the gas-phase reaction RhCp(CO)(SMe2) → RhCp(SMe2) + CO was studied in PBE0-D3(BJ), where its Rh-C distance to the leaving ligand in the reactant equals 1.810 Å, its total Wiberg-Mayer bond order to the leaving ligand equals 1.21, its relaxed force constant of the bond that breaks equals 377 N/m, its Bader charge on the leaving ligand in the reactant equals -0.25 e and its electronic dissociation energy to unrelaxed fragments equals 270 kJ/mol.

the gas-phase dissociative ionization e⁻ + FeOBr2 → FeBr2 + O⁺ + 2 e⁻ was studied in B2GP-PLYP-D3(BJ)//ωB97X-D3(BJ) (remark: not checked against measurements; the double hybrid and the other functionals disagree; spin-contaminated), where its thermochemical threshold energy at 0 K equals 15.06 eV.

Within r2SCAN+rVV10, brookite TiO2 with 2 Ge for Ti in 8 formula units (one quasi-random cell, stress-free, space group Pc) (remark: not checked against measurements; the brookite cell's phonons weren't tested) is found to have a mean bond length of Ge of 1.893 Å, an effective coordination number of Ge of 6, a mean bond length of Ti of 1.942 Å and an effective coordination number of Ti of 5.8.

Within r2SCAN+rVV10, the 2-cation-layer free-standing (0001) slab of hexagonal wurtzite ZnO (P63mc) ((2×2) surface cell, OH⁻ on the positive face and H⁺ on the negative face, 2 of each added per 36 Å²) (remark: not checked against measurements) is found to have an effective coordination number in cation layer 1 (counted from the polarization's positive face) of 4.3 and an effective coordination number in cation layer 2 (counted from the polarization's positive face) of 3.8.